{"compound": "CaRh2Al2", "space_group": "P4/nmm", "method": "DFT (PBEsol)", "elastic modulus C33 [GPa]": 150.8, "elastic modulus C44 [GPa]": 29.62, "Hill-averaged Poisson ratio": 0.358, "longitudinal sound speed in the polycrystalline material [km/s]": 5.304, "transverse elastic wave velocity in the polycrystal [km/s]": 2.494, "elastic Debye temperature θD [K]": 320.3}
{"compound": "Y2Hf2Ir3", "space_group": "R-3m", "method": "DFT (PBEsol)", "elastic modulus C33 [GPa]": 136.6, "elastic modulus C44 [GPa]": 70.94, "Hill-averaged Poisson ratio": 0.285, "longitudinal sound speed in the polycrystalline material [km/s]": 3.948, "transverse elastic wave velocity in the polycrystal [km/s]": 2.163, "elastic Debye temperature θD [K]": 262.7}
{"compound": "AlGaPbBr6", "space_group": "R3", "method": "r2SCAN+D3(BJ)", "elastic modulus C33 [GPa]": 17.40, "elastic modulus C44 [GPa]": 3.50, "mixing enthalpy with respect to R3 Ga2PbBr6 and R3 Al2PbBr6 [meV/atom]": -18.73, "Hill-averaged Poisson ratio": 0.282}
{"compound": "FeAl6Si2", "space_group": "P-62m", "method": "DFT (PBEsol)", "elastic modulus C33 [GPa]": 155.7, "elastic modulus C44 [GPa]": 58.00, "Hill-averaged Poisson ratio": 0.251, "longitudinal sound speed in the polycrystalline material [km/s]": 7.463, "transverse elastic wave velocity in the polycrystal [km/s]": 4.302, "elastic Debye temperature θD [K]": 575.1}
{"compound": "ordered AlAs0.25Sb0.75", "space_group": "I-42m", "method": "DFT (PBEsol)", "elastic modulus C33 [GPa]": 85.86, "elastic modulus C44 [GPa]": 39.57, "frequency of the highest optical mode at Γ in the computed cell [cm⁻¹]": 346.7, "Hill-averaged Poisson ratio": 0.273, "HV (empirical estimate) [GPa]": 4.662, "longitudinal sound speed in the polycrystalline material [km/s]": 4.899}
{"compound": "RhNi3Se8", "space_group": "P-3m1", "method": "rVV10", "elastic modulus C33 [GPa]": 64.86, "elastic modulus C44 [GPa]": 13.50, "Hill-averaged Poisson ratio": 0.317}
{"compound": "Ti2HfCN2", "space_group": "P-3m1", "method": "HSE03", "elastic modulus C33 [GPa]": 523.3, "elastic modulus C44 [GPa]": 210.9, "Hill-averaged Poisson ratio": 0.213}
{"compound": "BaCaAg2As2", "space_group": "P-3m1", "method": "DFT (PBEsol)", "elastic modulus C33 [GPa]": 63.95, "elastic modulus C44 [GPa]": 31.38, "Hill-averaged Poisson ratio": 0.253}
{"compound": "RhAu3Cu4", "space_group": "C2/m", "method": "DFT (PBEsol)", "remark": "doubtful: it relaxed to a cell whose proportions differ from the given one's by over 8%", "elastic modulus C33 [GPa]": 193.9, "elastic modulus C44 [GPa]": 93.82, "Hill-averaged Poisson ratio": 0.369, "longitudinal sound speed in the polycrystalline material [km/s]": 4.213, "transverse elastic wave velocity in the polycrystal [km/s]": 1.918, "elastic Debye temperature θD [K]": 268.8}
{"compound": "MgLaCuGa2", "space_group": "I-4m2", "method": "DFT (PBEsol)", "elastic modulus C33 [GPa]": 106.3, "elastic modulus C44 [GPa]": 51.41, "Hill-averaged Poisson ratio": 0.260, "longitudinal sound speed in the polycrystalline material [km/s]": 4.614, "transverse elastic wave velocity in the polycrystal [km/s]": 2.628, "elastic Debye temperature θD [K]": 321.1}
{"compound": "V4InAlC2", "space_group": "P-6m2", "method": "DFT (PBEsol)", "elastic modulus C33 [GPa]": 313.5, "elastic modulus C44 [GPa]": 135.4, "Hill-averaged Poisson ratio": 0.209, "longitudinal sound speed in the polycrystalline material [km/s]": 7.472, "transverse elastic wave velocity in the polycrystal [km/s]": 4.530, "elastic Debye temperature θD [K]": 645.0}
{"compound": "Ga5AlN3As3", "space_group": "P31m", "method": "DFT (PBEsol)", "elastic modulus C33 [GPa]": 209.9, "elastic modulus C44 [GPa]": 41.84, "Hill-averaged Poisson ratio": 0.313, "HV (empirical estimate) [GPa]": 6.348, "longitudinal sound speed in the polycrystalline material [km/s]": 5.339, "transverse elastic wave velocity in the polycrystal [km/s]": 2.788}
{"compound": "Ru6RhAl7", "space_group": "P4/mmm", "method": "hybrid DFT (HSE06)", "elastic modulus C33 [GPa]": 373.9, "elastic modulus C44 [GPa]": 131.1, "Hill-averaged Poisson ratio": 0.268}
{"compound": "TiRu5Si4", "space_group": "P4/mmm", "method": "DFT (PBEsol)", "elastic modulus C33 [GPa]": 473.8, "elastic modulus C44 [GPa]": 82.96, "Hill-averaged Poisson ratio": 0.315, "longitudinal sound speed in the polycrystalline material [km/s]": 6.923, "transverse elastic wave velocity in the polycrystal [km/s]": 3.600, "elastic Debye temperature θD [K]": 514.6}
{"compound": "Ca2Ir2GaGe", "space_group": "P4mm", "method": "DFT (r2SCAN)", "elastic modulus C33 [GPa]": 93.84, "elastic modulus C44 [GPa]": 36.81, "Hill-averaged Poisson ratio": 0.234, "longitudinal sound speed in the polycrystalline material [km/s]": 4.152, "transverse elastic wave velocity in the polycrystal [km/s]": 2.446, "elastic Debye temperature θD [K]": 294.2}
{"compound": "PdAuSn4", "space_group": "P4/mmm", "method": "DFT (PBEsol)", "elastic modulus C33 [GPa]": 106.7, "elastic modulus C44 [GPa]": 4.40, "Hill-averaged Poisson ratio": 0.452}
{"compound": "BaMgAu2Zn", "space_group": "I-4m2", "method": "DFT (PBEsol)", "elastic modulus C33 [GPa]": 79.72, "elastic modulus C44 [GPa]": 25.83, "Hill-averaged Poisson ratio": 0.350, "longitudinal sound speed in the polycrystalline material [km/s]": 3.084, "transverse elastic wave velocity in the polycrystal [km/s]": 1.481, "elastic Debye temperature θD [K]": 174.0}
{"compound": "Y3IrPd2Al3", "space_group": "P-62m", "method": "DFT (PBEsol)", "elastic modulus C33 [GPa]": 143.7, "elastic modulus C44 [GPa]": 46.79, "Hill-averaged Poisson ratio": 0.366, "longitudinal sound speed in the polycrystalline material [km/s]": 4.574, "transverse elastic wave velocity in the polycrystal [km/s]": 2.100, "elastic Debye temperature θD [K]": 263.0}
{"compound": "HfNi6Ge6", "space_group": "P6/mmm", "method": "DFT (PBEsol)", "elastic modulus C33 [GPa]": 383.5, "elastic modulus C44 [GPa]": 65.41, "Hill-averaged Poisson ratio": 0.316, "longitudinal sound speed in the polycrystalline material [km/s]": 5.321, "transverse elastic wave velocity in the polycrystal [km/s]": 2.759, "elastic Debye temperature θD [K]": 390.4}
{"compound": "HfTi2V2N5", "space_group": "I4/mmm", "method": "DFT (PBEsol)", "elastic modulus C33 [GPa]": 600.1, "elastic modulus C44 [GPa]": 137.5, "Hill-averaged Poisson ratio": 0.250, "longitudinal sound speed in the polycrystalline material [km/s]": 8.291, "transverse elastic wave velocity in the polycrystal [km/s]": 4.786, "elastic Debye temperature θD [K]": 746.9}
{"compound": "V5Mo4", "space_group": "I4/mmm", "method": "DFT (PBEsol)", "elastic modulus C33 [GPa]": 393.9, "elastic modulus C44 [GPa]": 45.61, "Hill-averaged Poisson ratio": 0.371, "longitudinal sound speed in the polycrystalline material [km/s]": 6.159, "transverse elastic wave velocity in the polycrystal [km/s]": 2.792, "elastic Debye temperature θD [K]": 389.7}
{"compound": "CsTlZn2Sb2", "space_group": "P-3m1", "method": "DFT (PBEsol)", "elastic modulus C33 [GPa]": 30.94, "elastic modulus C44 [GPa]": 14.36, "Hill-averaged Poisson ratio": 0.264, "longitudinal sound speed in the polycrystalline material [km/s]": 2.915, "transverse elastic wave velocity in the polycrystal [km/s]": 1.651, "elastic Debye temperature θD [K]": 173.5}
{"compound": "IrPd2AgO6", "space_group": "R3", "method": "DFT (r2SCAN)", "elastic modulus C33 [GPa]": 165.2, "elastic modulus C44 [GPa]": 11.18, "Hill-averaged Poisson ratio": 0.436, "longitudinal sound speed in the polycrystalline material [km/s]": 4.682, "transverse elastic wave velocity in the polycrystal [km/s]": 1.572, "elastic Debye temperature θD [K]": 234.1}
{"compound": "Pt3B2", "space_group": "R-3c", "method": "DFT (r2SCAN)", "elastic modulus C33 [GPa]": 270.8, "elastic modulus C44 [GPa]": 127.8, "Hill-averaged Poisson ratio": 0.350, "longitudinal sound speed in the polycrystalline material [km/s]": 4.754, "transverse elastic wave velocity in the polycrystal [km/s]": 2.283, "elastic Debye temperature θD [K]": 331.1}